First-principles data

| Crystal | Space group | Case | Method | Phonon ⟨Γ/ω⟩ at 300 K (HSE06, BTE) [%] | Wave-like tunneling fraction of κL at 300 K from the Boltzmann transport equation with HSE06 [%] |
|---|---|---|---|---|---|
| KUO3 | Pm-3m | temperature: 300 | Boltzmann equation in the hybrid HSE06 | 3.59 | 5.56 |